Computed values

| Crystal | Case | Theory | Remark | Reaction energy of the ligand's uptake [eV] |
|---|---|---|---|---|
| a-Al2O3 surface, no adsorbates | reaction Al(CH3COO)2* + CH3COOH(g) → Al(CH3COO)3* + H* (on O) at a top Al atom (originally bonded to 3 O), periodic surface cell, 1.11 nm² in area | HSE06-D3(BJ)//r2SCAN+rVV10 | not checked against measurements; one patch of a glass that a learned potential made | -1.42 |
| chlorinated monoclinic HfO2(-111), with 9.2 Cl per nm² | reaction Hf(dmae)* + Cl* + Hdmae(g) → Hf(dmae)2* + HCl(g) (dmae = 2-dimethylaminoethoxide) at a top Hf atom (originally bonded to 4 O and 3 Cl), 1.31 nm² cell | RPBE//r2SCAN+rVV10 | not checked against measurements; includes the strain of a crowded layer; may include a rearrangement of the surface | 0.46 |
| amorphous AlF3 | reaction Al(CH3)* + F* + Al(CH3)3(g) → Al(CH3)2* + AlF(CH3)2(g) at a top Al atom (originally bonded to 5 F), 1.39 nm² cell | rev-vdW-DF2//r2SCAN+rVV10 | not checked against measurements; a state may be metastable; one site of one small amorphous model | 0.84 |